With HSE06-D3(BJ) on r2SCAN+rVV10 geometries, we obtain for a parallel two-layer stack with ZrSe2 (AbC) below and HfSe2 (BcA) above (sites lettered from the bottom, anions in capitals, strained to a common lattice) (remark: not checked against measurements; sensitive to the layer spacing, which this method didn't relax) an interlayer sliding energy measured from the AbC AbC registry of 43.54 meV per unit cell.

Calculations on two-layer SnS2 in parallel orientation (bottom layer AbC, top layer BcA) (sites lettered from the bottom, anions in capitals) with rev-vdW-DF2 (remark: not checked against measurements; sensitive to the choice of valence shells) yield an interlayer sliding energy measured from the AbC AbC registry of 16.07 meV per unit cell and a vdW gap d_vdW (atomic plane to atomic plane) of 3.038 Å.

Calculations on a parallel bilayer of SnS2 on HfS2 in AbC BcA stacking (sites lettered from the bottom, anions in capitals, strained to a common lattice) with HSE06-D3(BJ) on r2SCAN+rVV10 geometries (remark: not checked against measurements; sensitive to the layer spacing, which this method didn't relax) yield an interlayer sliding energy measured from the AbC AbC registry of 18.66 meV per unit cell.

With r2SCAN+rVV10, we obtain for a parallel bilayer of SnS2 on ZrS2 in AbC CaB stacking (sites lettered from the bottom, anions in capitals, strained to a common lattice) (remark: not checked against measurements) an interlayer sliding energy measured from the AbC AbC registry of 74.42 meV per unit cell, a vdW gap d_vdW (atomic plane to atomic plane) of 3.647 Å and a Δφ (electrostatic potential in vacuum, above minus below) of 101.8 mV.

With LDA, we obtain for a parallel bilayer of SnSe2 in AbC CaB stacking (sites lettered from the bottom, anions in capitals) (remark: not checked against measurements) an interlayer sliding energy measured from the AbC AbC registry of 106.12 meV per unit cell and a vdW gap d_vdW (atomic plane to atomic plane) of 3.650 Å.

With HSE06-D3(BJ) on r2SCAN+rVV10 geometries, we obtain for a parallel bilayer of HfS2 in AbC CaB stacking (sites lettered from the bottom, anions in capitals) (remark: not checked against measurements; sensitive to the layer spacing, which this method didn't relax) an interlayer sliding energy measured from the AbC AbC registry of 112.27 meV per unit cell.

With optB86b-vdW, we obtain for a parallel bilayer of PtS2 midway between AbC AbC and AbC BcA stacking (sites lettered from the bottom, anions in capitals) (remark: not checked against measurements; sensitive to the choice of valence shells) an interlayer sliding energy measured from the AbC AbC registry of 50.59 meV per unit cell and a vdW gap d_vdW (atomic plane to atomic plane) of 2.993 Å.

With LDA, we obtain for a parallel bilayer of PtSe2 on ZrS2 in AbC CaB stacking (sites lettered from the bottom, anions in capitals, strained to a common lattice) (remark: not checked against measurements) an interlayer sliding energy measured from the AbC AbC registry of 93.67 meV per unit cell, a vdW gap d_vdW (atomic plane to atomic plane) of 3.459 Å and a Δφ (electrostatic potential in vacuum, above minus below) of 238.5 mV.